DFT results

Hf3Se5S [P31m], sheet, 2 layers | LDA | electron affinity 5.3 eV